Computed values

Compound & Symmetry & Functional & Remark & E$_f$ [eV/atom] \\
\hline
Mg1 Mo2 Si2 & P4/mbm & DFT (LDA) & doubtful: it includes the strain energy of another functional's geometry & -0.4 \\
Al3 As2 P1 & C2 & DFT-HSE06 & - & -0.7 \\
Au1 Cu1 Ni2 & P4mm & BEEF-vdW & doubtful: it includes the strain energy of another functional's geometry & 0.1 \\
Ag8Ge & I4/mmm & r2SCAN+SOC & doubtful: it includes the strain energy of another functional's geometry & 0.1 \\